| Compound | Symmetry | Case | Functional | Result | observed |
|---|---|---|---|---|---|
| CdSc4P4S | R3m, rhombohedral | - | r2SCAN | ΔE_f -1.12 eV per atom | - |
| Be2Zn3S2Se3 | R3m, rhombohedral | - | SOGGA | electron band mass 0.18 m₀ | - |
| In3N2P | I-4m2 | - | vdW-DF-cx | average volume per atom 18.5 Å³ per atom | - |
| ordered Al0.5In0.5SiS3 | Cm, monoclinic | ε_[100] = -1.2%, uniaxial | HISS | calculated bandgap 2.28 eV | - |
| Ta5Rh | P4/mmm, tetragonal | (001) in-plane biaxial strain of -2% | SCAN+rVV10 | density of states N(E) averaged over approximately E_F ± 0.2 eV 0.741 states/eV per atom; mean in-plane stress σ_∥ (positive = tensile) -6.404 GPa | - |
| HfAuAl | F-43m, cubic | (001) in-plane biaxial strain of +1% | HSE06 | calculated bandgap 0.89 eV | - |
| ilmenite-type MgTiO3 | - | ε_[1-100] = -2.4%, uniaxial | r2SCAN+D3(BJ) | calculated bandgap 3.95 eV | unstrained MgTiO3 (geikielite, R-3): band gap 3.7 eV |
| HfZrSn | I4mm, tetragonal | at the lattice parameters of HfNbSn | HSE06 | calculated bandgap 0.00 eV | - |